Simulation summary

Calculations on BeLa2As2Te (P-6m2) with GGA-PBEsol yield a CBM effective mass of 0.68 m_0.
With PET-OMAD-S (machine-learned potential), we obtain for Cd₂Zn₂PbGeO₈ (Pmm2, No. 25) a V/N of 12.6 Å^3/atom.
Calculations on a 2D sheet of GeP (germanium monophosphide) with PET-OMAD-S (machine-learned potential) (remark: without LO-TO splitting) yield a highest Γ-point phonon frequency of 368 cm⁻¹.
Calculations on Li₃Ag₃Sn₂ (Pmm2, No. 25) with r2SCAN meta-GGA (remark: doubtful: it includes the strain energy of another functional's geometry) yield a ΔHf of -0.24 eV/atom.
With GGA-PBE, we obtain for Al₅Co₃Ni₂ (Cmmm, No. 65) a V/N of 11.8 Å^3/atom.
With GGA-PBEsol, we obtain for CoNiGeSi (P21/m) (+2% biaxial strain in the (010) plane, other dimensions held) a DOS within ~0.2 eV of EF of 0.395 states/eV per atom and a mean in-plane stress (negative in compression) of 7.365 GPa.
With Stillinger-Weber (force field), we obtain for CdZn₄S₅ (R3m, No. 160) ((101̄0) biaxial strain, ε = -2.4%) a V/N of 20.2 Å^3/atom.
Calculations on HfTiSe₂Te₂ (P3m1, No. 156) ((0001) biaxial strain, ε = -0.5%) with r2SCAN+D3(BJ) yield a cell parameter a of 3.739 Å, a lattice parameter c of 12.90 Å, a ρ_calc of 6.800 g cm⁻³, an average nearest-neighbor distance of 2.672 Å, a minimum distance from Se to its nearest neighbors of 2.551 Å and a maximum first-shell Se–neighbour separation r_max of 2.636 Å.
Calculations on MnCo₃ (Pm3̄m, No. 221) with optB88-vdW (remark: doubtful) yield a DOS within ~0.2 eV of EF of 2.000 states/eV per atom and an average band velocity magnitude at EF of 2.135 10⁵ m/s.
Calculations on a 2D sheet of BiSbTe₃ (both in-plane lattice constants changed by +0.75%) with GGA-PBEsol yield an average nearest-neighbor distance of 3.029 Å, a z_max − z_min of the atomic positions of 7.410 Å, a minimum distance from Bi to its nearest neighbors of 3.049 Å and a maximum first-shell Bi–neighbour separation r_max of 3.212 Å.
Calculations on Zr₃TiO₈ (I4̄2m, No. 121) ((110) biaxial strain, ε = -1%) with GGA-PBEsol yield an ε⊥ (normal to the (110) plane) of 1.404 %.
Calculations on Y₃Si₆N₁₁ (P4bm, No. 100) with GGA-PBEsol yield a harmonic average of the effective mass of holes over crystal directions of 1.548 m_0.